1. PdSb2Zr(100) slab [P4/nmm], 6.3 Å thick film: HSE12s+SOC calculated band gap 0.00 eV
2. Ni7Ta [P-6m2], substitutional Cu impurity at the Ni site (site 1 of 3), 1 in every 21 substituted: r²SCAN cell length a 5.056 Å, length of lattice vector c 4.074 Å, mean distance between the dopant and its 12 nearest neighbours 2.525 Å, change in average atomic volume 0.364 %
3. CdMg2Se5Zn2(100) slab [Imm2], 6.2 Å thick film: r²SCAN ionization energy 6.03 eV
4. FeCo8 [I4/mmm], (100) surface, 3.7 Å film: PBEsol magnetic moment per atom 1.85 μB/atom
5. B8Nb7Ru6 [P6/m]: r²SCAN cell length a 9.546 Å, length of lattice vector c 3.112 Å
6. BaCaIr2N2 [P-4m2], neutral Ir self-interstitial, 24-atom simulation cell, with respect to the elemental phases: AM05 (remark: doubtful: it includes the strain energy of another functional's geometry) E_f 3.20 eV
7. BiCuMg14 [P-6m2], substitutional Li impurity at the Mg site (next to 12 Mg), 1 in every 28 substituted: r²SCAN N(E) within ~0.4 eV of EF 0.376 states/eV per atom
8. NaP2S6Sb [P2_1], substitutional Se impurity at the S site (site 5 of 6), 1 in every 24 substituted: PBEsol calculated max. energy gap near EF 2.002 eV, calculated energy of the lowest unoccupied state relative to the highest occupied state 2.002 eV
9. Sr2Ca2Bi2S [I4/mmm], (100) surface, 7.8 Å film: HSE06 calculated band gap 0.00 eV
10. CaLaPtSi [Pm]: vdW-DF3-opt1 E_f -0.86 eV/atom
11. RuRhCo [I4mm], (110) surface, 9.3 Å film: PBEsol (remark: doubtful) average nearest-neighbor distance ⟨dNN⟩ 2.464 Å, film thickness t from the outermost nuclear positions 7.387 Å, smallest interatomic separation 2.406 Å
12. Al2BiO8Sb [Cmmm]: TASK harmonic average of the effective mass of holes over crystal directions 1.376 m_e
13. silicon diselenide [P-4m2], two-dimensional structure, 1 monolayer: HSE06+D3 electron effective mass 0.24 m_e
14. LaPtSn [P31m], neutral La vacancy, 27-atom cell, from the pure elements: PBEsol E_f 3.44 eV
15. Ru3B [Cmcm], (110) surface, 8.0 Å film: HSE06 electron work function 4.31 eV
16. Al4C6HfZr2 [R-3m]: r²SCAN cell length a 3.331 Å, length of lattice vector c 49.04 Å, theoretical density 5.717 g cm⁻³, average nearest-neighbor distance ⟨dNN⟩ 2.125 Å, smallest interatomic separation 1.937 Å
17. Be2SeTe [I-42d]: WC (remark: doubtful) electron effective mass 0.34 m_e
18. Ag5Co7Cu2 [P3m1], substitutional Ni impurity at the Co site (site 1 of 7), 3.57% Ni doping: r²SCAN N(E) within ~0.4 eV of EF 0.587 states/eV per atom, spin polarization near EF -56.01 %, total spin moment ms of the cell 51 μ_B, maximum spin magnetic moment on a single atom 2.047 μ_B
19. Mg3HgSe4 [Pmn21], Ag substituting for Hg, 1 in 4: LDA (remark: doubtful: the moment doesn't fit the electron count, so bands are partly filled on this k-mesh) total spin moment ms of the cell 0.591 μ_B, maximum spin magnetic moment on a single atom 0.109 μ_B
20. Co3RhNi4Cu6 [Pm]: PET-OMat-S (machine-learned potential) polycrystalline transverse sound velocity 2.805 km/s, Debye temperature from elastic constants 413.9 K
21. Bi4Sc5Sn [I4/m]: PBEsol V/N 25.9 Å³/atom
22. magnesium iodide [R-3m]: r²SCAN+rVV10 harmonic average of the effective mass of holes over crystal directions 0.746 m_e
23. MgSnSr2 [Fm-3m]: PET-MAD-S 1.6 (machine-learned potential) bulk modulus K 25 GPa
24. AsGaInSb [P4mm], substitutional Si impurity at the As site, 1 in every 8 substituted: r²SCAN cell length a 3.840 Å, length of lattice vector c 7.029 Å, mean distance between the dopant and its 5 nearest neighbours 2.634 Å, change in average atomic volume -0.521 %